DFT results

CaH2 (space group Fm-3m), started as Pa-3; r2SCAN meta-GGA; energy difference ΔE vs. the rutile-type polymorph: -97.50 meV/atom